Simulation summary

According to r²SCAN, Hf2CuGa3 (space group Cm) has a worst-axis resistivity scaling figure of merit ρ0 × λ of 25.4 ×10⁻¹⁶ Ω m².
At the r²SCAN level, Mo₆CaS₈ (space group R-3, no. 148) shows a worst-axis resistivity scaling figure of merit ρ0 × λ of 40.1 ×10⁻¹⁶ Ω m².